Simulation summary

At the r²SCAN level, tetragonal ThAl₂SrO₆ (P4/mmm, #123) shows a shear modulus of 143 GPa and a Young's modulus of 350 GPa.